DFT results

Within r2SCAN, MgMn3Au2Te12 (P21) is found to have a modulus of rigidity (G) of 19 GPa and a modulus of elasticity in tension of 49 GPa.
A neutral N vacancy defect in N$_{10}$TaTi$_4$W$_5$ (Cm) was studied in r2SCAN, where its change in net magnetic moment per vacancy equals 0.00 μ_B.